Calculated properties

Task: estimate the EAM (force field) result for Ta2W3Mo4 [P-3m1] (remark: without LO-TO splitting).
Answer: highest Γ-point phonon frequency 246 1/cm

Task: estimate the SevenNet-l3i5 (machine-learned potential) result for Sc₃NiAl₅ intermetallic [No. 189] (remark: without LO-TO splitting).
Answer: highest Γ-point phonon frequency 319 1/cm

Task: estimate the PET-MAD-S 1.6 (machine-learned potential) result for Sc2GaSn3 [I41/amd] (remark: without LO-TO splitting).
Answer: highest Γ-point phonon frequency 237 1/cm

Task: estimate the PET-OMat-S (machine-learned potential) result for Y₆SiTe₃S₂ [No. 12] (remark: without LO-TO splitting).
Answer: highest Γ-point phonon frequency 331 1/cm

Q: What does GGA-PBEsol give for La₃CoAl₃Sn₂ intermetallic [No. 189] (remark: without LO-TO splitting)?
A: The highest Γ-point phonon frequency is 302 1/cm.

Q: What does PET-OMat-S (machine-learned potential) give for CoAgAl₂ intermetallic [No. 225] (remark: without LO-TO splitting)?
A: The highest Γ-point phonon frequency is 272 1/cm.

Task: estimate the rVV10 result for Hf₂TaSe₄Te₂ [No. 12] (remark: without LO-TO splitting).
Answer: highest Γ-point phonon frequency 209 1/cm

Task: estimate the GGA-PBEsol result for the francium rubidium manganese fluoride FrRbMnF₆ [No. 216] (remark: without LO-TO splitting).
Answer: highest Γ-point phonon frequency 603 1/cm

Task: estimate the GGA-PBEsol result for Hf₄MoPd₃ intermetallic [No. 123] (remark: without LO-TO splitting).
Answer: highest Γ-point phonon frequency 200 1/cm

Q: What does MACE-MPA-0 (machine-learned potential) give for ScSeS [No. 4] (remark: without LO-TO splitting)?
A: The highest Γ-point phonon frequency is 292 1/cm.

Task: estimate the PET-MAD-S 1.6 (machine-learned potential) result for Ba₄Sr₃Ca₂ intermetallic [No. 12] (remark: without LO-TO splitting).
Answer: highest Γ-point phonon frequency 116 1/cm

Q: What does PET-OMat-S (machine-learned potential) give for the barium nickel germanide Ba₂NiGe [No. 160] (remark: without LO-TO splitting)?
A: The highest Γ-point phonon frequency is 164 1/cm.

Task: estimate the Stillinger-Weber (force field) result for Cd3Hg2S3Se2 [C2] (remark: without LO-TO splitting).
Answer: highest Γ-point phonon frequency 357 1/cm

Q: What does SOGGA give for the sodium strontium arsenide NaSrAs [No. 216] (remark: without LO-TO splitting)?
A: The highest Γ-point phonon frequency is 162 1/cm.

Task: estimate the PET-OMAD-S (machine-learned potential) result for Hg2Zn3Se2Te3 [R3m] (remark: without LO-TO splitting).
Answer: highest Γ-point phonon frequency 222 1/cm

Task: estimate the PET-OMAD-S (machine-learned potential) result for NbZnGa intermetallic [No. 129] (remark: without LO-TO splitting).
Answer: highest Γ-point phonon frequency 246 1/cm

Q: What does GGA-PBEsol give for CaMnF6 [Fm-3m] (remark: without LO-TO splitting)?
A: The highest Γ-point phonon frequency is 643 1/cm.

Q: What does MACE-MPA-0 (machine-learned potential) give for Sr₂Au₂PAs [No. 187] (remark: without LO-TO splitting)?
A: The highest Γ-point phonon frequency is 176 1/cm.

Task: estimate the GGA-PBEsol result for La₃Pd₂Ag intermetallic [No. 167] (remark: without LO-TO splitting).
Answer: highest Γ-point phonon frequency 151 1/cm

Q: What does GGA-PBEsol give for Ba₆Pd₂Zn intermetallic [No. 162] (remark: without LO-TO splitting)?
A: The highest Γ-point phonon frequency is 105 1/cm.

Q: What does PET-OMat-S (machine-learned potential) give for the strontium lanthanum zinc silicide SrLaZn₂Si₂ [No. 164] (remark: without LO-TO splitting)?
A: The highest Γ-point phonon frequency is 303 1/cm.

Q: What does MACE-MPA-0 (machine-learned potential) give for FeRhAl₂ intermetallic [No. 123] (remark: without LO-TO splitting)?
A: The highest Γ-point phonon frequency is 331 1/cm.

Task: estimate the GGA-PBEsol result for MgZn4S3Te2 [R3m] (remark: without LO-TO splitting).
Answer: highest Γ-point phonon frequency 335 1/cm

Q: What does MACE-MPA-0 (machine-learned potential) give for Cu₇Zn₂Ga₂ intermetallic [No. 44] (remark: without LO-TO splitting)?
A: The highest Γ-point phonon frequency is 238 1/cm.

Q: What does rVV10 give for SnHfSe3 [P21/m] (remark: without LO-TO splitting)?
A: The highest Γ-point phonon frequency is 190 1/cm.

Q: What does PET-OMat-S (machine-learned potential) give for Sc2RuZn4 [P4/nmm] (remark: without LO-TO splitting)?
A: The highest Γ-point phonon frequency is 275 1/cm.

Task: estimate the MACE-MPA-0 (machine-learned potential) result for TaV5C4 [C2/m] (remark: without LO-TO splitting).
Answer: highest Γ-point phonon frequency 723 1/cm

Q: What does MACE-MPA-0 (machine-learned potential) give for Fe₅Co₄Pd intermetallic [No. 83] (remark: without LO-TO splitting)?
A: The highest Γ-point phonon frequency is 256 1/cm.

Q: What does GGA-PBEsol give for the rubidium cobalt oxide RbCo₃O₆ [No. 12] (remark: without LO-TO splitting)?
A: The highest Γ-point phonon frequency is 586 1/cm.

Task: estimate the PET-OMAD-S (machine-learned potential) result for TiMoSi [Pnma] (remark: without LO-TO splitting).
Answer: highest Γ-point phonon frequency 454 1/cm

Q: What does GGA-PBEsol give for the scandium palladium germanide Sc₃PdGe₃ [No. 12] (remark: without LO-TO splitting)?
A: The highest Γ-point phonon frequency is 280 1/cm.

Q: What does GGA-PBEsol give for the yttrium scandium aluminum oxide Y₂ScAlO₆ [No. 14] (remark: without LO-TO splitting)?
A: The highest Γ-point phonon frequency is 682 1/cm.